Calculated properties

With PET-OMAD-S (machine-learned potential), we obtain for cesium tetrabromopalladate [P4/mmm] a volume of 40.6 A^3/atom. Calculations on Sr2S3 [I41md] with DFT-PBEsol yield a volume of 24.1 A^3/atom. Calculations on SiGe [Cmc2$_{1}$] with DFT-PBEsol yield a volume of 21.2 A^3/atom. Calculations on ScAl$_{2}$Ru$_{3}$ [P-3m1] with DFT-PBE yield a volume of 14.6 A^3/atom.